DFT results

1. tetragonal In4AuAg in P4/mmm: OFR2 (remark: doubtful: it includes the strain energy of another functional's geometry) ΔE_mix vs. Fm-3m AuIn2 and Fm-3m AgIn2 0.163 meV atom⁻¹